DFT results

crystal	space group	case	functional	remark	VBM depth below vacuum [eV]
ordered MgSnAs0.5P1.5 (100) surface	C2, No. 5	terminated by a half-occupied layer of P over MgSn, from the bulk band edges	r2SCAN+rVV10	-	5.59
InGeS3 (0001) surface	P-31m, No. 162	terminated by 3 S over Ge, from the bulk band edges	HSE	-	6.63
Cd3ZnS4	P-43m	(100) surface, ending in half a plane of Cd over 2 S, from the bulk band edges	HSE	-	6.13
HgAg2SiSe4 (103) surface	I-42m, No. 121	terminated by Se over Si, from the bulk band edges	HSE	-	5.97
BaMnSbF	P4/nmm	(102) surface, ending in MnF over Sb, from the bulk band edges	HSE	-	3.90
ZnGeAsP (110) surface	Cc, No. 9	terminated by a half-occupied layer of As over Zn, from the bulk band edges	HSE	-	4.96
InScZnSe3 (010) surface	Cmcm, No. 63	terminated by a half-occupied layer of In over 2 Se, from the bulk band edges	HSE	-	4.54
Ca2FeO3Cl	P4/nmm	(100) surface, ending in Ca2FeO3Cl over Ca2FeO3Cl, from the bulk band edges	HSE	-	5.64
thulium trinitrate (100) surface	P21/c, No. 14	terminated by O over O and N, from the bulk band edges	HSE	4f levels left out	9.61
CaMoO3	P21/c	(100) surface, ending in O over Mo and O, from the bulk band edges	HSE	-	4.23
C4H7N8NaO3	P-1	(10-1) surface, ending in 2 N over Na, from the bulk band edges	HSE	-	7.07
barium zinc tungstate (100) surface	Fm-3m, No. 225	terminated by ZnWO4 over O, from the bulk band edges	r²SCAN	-	7.02